Calculated properties

When trigonal GaAlP2 (P3m1) (under 2 GPa pressure) is calculated with GFN1-xTB (tight binding), the lowest ω_opt(Γ) (< 0 if imaginary) is 62.32 cm^-1.